Calculated properties

Compound  Space group  Theory  Static dielectric constant
cubic InPtTa  F-43m  DFT (r2SCAN)  25.9
monoclinic InTeI  P2<sub>1</sub>/c  r2SCAN+rVV10  10.3